Compound & Space group & Case & Method & Remark & Formation energy [eV] \\
\hline
In$_3$Ga$_5$Se$_4$S$_4$ & P1 & neutral selenium monovacancy (site 1 of 4), relative to the pure elements, supercell of 32 atoms & rMS-RPBEl & doubtful: it includes the strain energy of another functional's geometry & 1.63 \\
Nb$_2$Rh$_2$InSb & I$\bar{4}$2d & neutral rhodium-on-antimony antisite, relative to the pure elements, supercell of 24 atoms & revTPSS & doubtful: it includes the strain energy of another functional's geometry & 4.14 \\
In$_4$GaAs$_5$ & I$\bar{4}$ & neutral indium monovacancy, relative to the pure elements, supercell of 40 atoms & PBEsol & - & 3.26 \\
Hf$_8$C$_5$N$_3$ & R$\bar{3}$m & neutral carbon monovacancy (site 1 of 3), relative to the pure elements, supercell of 32 atoms & PET-OMAD-S (machine-learned potential) & - & 1.99 \\
Pt$_5$AlSi & P4/mmm & neutral platinum monovacancy (12-fold site), relative to the pure elements, supercell of 28 atoms & LDA & doubtful: it includes the strain energy of another functional's geometry & 1.47 \\
ScAuO$_3$ & Cmmm & neutral gold monovacancy (site 2 of 2), relative to the pure elements, supercell of 30 atoms & MACE-MPA-0 (machine-learned potential) & - & 3.24 \\
CaGe$_3$S$_4$ & Pm & neutral sulfur monovacancy (site 4 of 4), relative to the pure elements, supercell of 32 atoms & MACE-MPA-0 (machine-learned potential) & doubtful: it includes the strain energy of another functional's geometry & 1.71 \\
NiAuIn$_4$ & P4/mmm & neutral nickel monovacancy, relative to the pure elements, supercell of 24 atoms & r2SCAN & - & 0.96 \\
TaNb$_2$W$_4$Mo & Pmmm & neutral tungsten-on-molybdenum antisite, relative to the pure elements, supercell of 32 atoms & HSE06 & doubtful: it includes the strain energy of another functional's geometry & 0.13 \\
MgCdTe2 & C2/m & neutral Cd-on-Te antisite (next to 4 Cd and 2 Mg), 48-atom cell, from the pure elements & PET-OMat-S (machine-learned potential) & - & 1.04 \\
Cd$_6$S$_5$Se & Pmmm & neutral native cadmium interstitial, relative to the pure elements, supercell of 24 atoms & PBEsol & - & 2.02 \\
Ni$_3$GeSe$_4$ & I$\bar{4}$2m & neutral nickel monovacancy (site 2 of 2), relative to the pure elements, supercell of 32 atoms & mBEEF & doubtful: it includes the strain energy of another functional's geometry & 0.28 \\
V3Mn & Pm-3n & neutral V vacancy, 32-atom cell, V-rich & SevenNet-l3i5 (machine-learned potential) & - & 2.65 \\
Cd$_2$OS & P3m1 & neutral cadmium monovacancy (next to 3 O and 1 S), relative to the pure elements, supercell of 36 atoms & AM05 & - & 3.65 \\
BaYCu$_2$Ge$_2$ & P$\bar{3}$m1 & neutral germanium monovacancy, relative to the pure elements, supercell of 24 atoms & PBEsol & - & 2.37 \\
Ti$_{12}$InSn$_3$ & Pmmm & neutral titanium monovacancy (site 3 of 5), relative to the pure elements, supercell of 32 atoms & r2SCAN & - & 1.82 \\
ScMoO$_4$F & C2/m & neutral native fluorine interstitial, relative to the pure elements, supercell of 28 atoms & r2SCAN & - & -0.10 \\
BaSrCoWO6 & F-43m & neutral O interstitial, 40-atom cell, from the pure elements & PBEsol & not the ground state & 1.63 \\
SnPtS$_3$Te & Cm & neutral sulfur monovacancy (site 3 of 6), relative to the pure elements, supercell of 24 atoms & rVV10 & - & 1.47 \\
SrRh$_6$Ge$_3$Si & P$\bar{6}$m2 & neutral rhodium monovacancy (5-fold site), relative to the pure elements, supercell of 33 atoms & r2SCAN & - & 2.09 \\
Mn$_3$FeAl$_4$ & P4/mmm & neutral aluminum-on-manganese antisite (next to 8 Al and 6 Mn), relative to the pure elements, supercell of 32 atoms & PBEsol & - & 0.69 \\
MgAuP & P3m1 & neutral magnesium-on-gold antisite (3-fold site), relative to the pure elements, supercell of 24 atoms & PBEsol & - & -0.56 \\
BaCaMn$_2$O$_5$ & P4/mmm & neutral manganese monovacancy, relative to the pure elements, supercell of 36 atoms & BEEF-vdW & not the ground state; doubtful: it includes the strain energy of another functional's geometry & 2.49 \\
Sn$_3$Ge$_2$Se$_{10}$ & P$\bar{1}$ & neutral selenium monovacancy (site 4 of 5), relative to the pure elements, supercell of 30 atoms & rVV10 & - & 0.62 \\
KAgO2 & Pmmm & neutral Ag vacancy, 32-atom cell, from the pure elements & HSE06 & doubtful: it includes the strain energy of another functional's geometry & 3.78 \\
Ti$_4$Nb$_4$Si$_5$Ge$_3$ & Pm & neutral niobium monovacancy (next to 2 Ge, 2 Nb, 6 Si and 2 Ti), relative to the pure elements, supercell of 32 atoms & r2SCAN+SOC & doubtful: it includes the strain energy of another functional's geometry & 2.03 \\
PtPdAgB & R3m & neutral platinum monovacancy, relative to the pure elements, supercell of 28 atoms & PBEsol & - & 1.47 \\
Ti4Co3 & R-3 & neutral Ti vacancy (next to 7 Co and 7 Ti), 28-atom cell, Ti-rich & vdW-DF2 & doubtful: it includes the strain energy of another functional's geometry & -0.81 \\
Sr$_4$PbO$_5$ & I4 & neutral oxygen monovacancy (5-fold site), relative to the pure elements, supercell of 40 atoms & LDA & doubtful: it includes the strain energy of another functional's geometry & 4.84 \\
Ti$_3$Pt$_4$Si$_4$ & C2/m & neutral silicon monovacancy (next to 2 Pt, 1 Si and 6 Ti), relative to the pure elements, supercell of 33 atoms & PBEsol & - & 2.84 \\
ScTi$_2$Ga$_4$ & I4/mmm & neutral gallium-on-scandium antisite, relative to the pure elements, supercell of 28 atoms & r2SCAN & - & 2.85 \\
MoVS$_3$Se & Pmm2 & neutral vanadium monovacancy (next to 2 S and 4 Se), relative to the pure elements, supercell of 24 atoms & rVV10 & - & 4.32 \\